Zn2As2O7 (C2/m) by PBE0 => calculated band gap 4.6 eV
ZnAl (R-3m, No. 166) by DFT-PBEsol => E_f 0.0 eV per atom